First-principles data

Formula; System; Method; Remark; Result
SiO2(101) (α-cristobalite, 4.9 single silanols/nm²); "band of the antisymmetric Hf-Cl stretch of Cl bonded to Hf (mixed with the torsion of OH bonded to Si; one mode per cell) at the reacting site before the step O-HfCl3* + H → O-HfCl2* + HCl (earlier: HfCl4 binds at O-H and loses Cl as HCl), supercell cross-section 1.6 nm²"; rev-vdW-DF2; "such values missed their lab check in r2SCAN+rVV10; less sure, as it couples to atoms that were held"; ν̃_harm 353 cm^-1
adsorbate-free Ir(111); "band of the skeletal bend at CH bonded to two C and Ir (mixed with the Ir-C stretch of CH bonded to two C and Ir; the 2nd highest in wavenumber of 4 such; one mode per cell) at the reacting site after the step RuCp2 → Ru(C5H5)* + C5H5*, supercell cross-section 1.0 nm²"; r²SCAN+rVV10; "such values missed their lab check in r2SCAN+rVV10; the product may have lower forms"; "ν̃_harm 646 cm^-1; harmonic vibrational frequency upon H-to-D isotopic substitution 546 cm^-1"